First-principles data

Within r2SCAN meta-GGA, Rh substituting for Zn (Rh_Zn) in magnesium zinc oxide MgZnO2 (Pmc21) (an ordered alloy) (remark: the spin is unsure) is found to have a Rh site-projected magnetic moment inside the PAW augmentation sphere, defect charge 0 of 2.26 Bohr magnetons.